formula  case  theory  remark  electron barrier (interface that the polarization points away from) [eV]  electron barrier (interface that the polarization points toward) [eV]  hole barrier (interface that the polarization points away from) [eV]  hole barrier (interface that the polarization points toward) [eV]
short-circuited TiN(111)/Hf₀.₅Zr₀.₅O₂(001)/TiN(111) capacitor with a polar Pca2_1 film and Ti-terminated electrodes  8 cation planes thick, ordered alloy, rock-salt TiN strained to the film, abrupt single-domain model, polarization relative to cubic fluorite, Nb in place of the metal of the electrode's first plane at the top interface, polarized toward the top interface  PBEsol on r²SCAN+rVV10 geometries  the same calculation in HSE06 missed its lab check  0.84  1.60  3.22  2.46
wurtzite-phase Al₀.₆₇Sc₀.₃₃N(0001) layer between two molybdenum (110) contacts held at the same potential  8 cation planes thick, ordered alloy with zigzag chains of the rarer cation, bcc Mo strained to fit the film, single domain, with Ga in place of all the outermost cations at its top interface, polarized away from the top interface  r²SCAN+rVV10  the same calculation in HSE06 missed its lab check; an interface reacted  0.65  1.49  2.80  1.96